Simulation summary

HfTaMoRu (space group P4mm) | PBEsol | C13: 141.0 GPa | C33: 375.9 GPa | C44: 77.61 GPa | orientationally averaged unscreened plasma frequency: 5.636 eV | Drude ħω_p (ab-plane component): 5.874 eV | intraband plasma energy for polarisation parallel to the c axis: 5.126 eV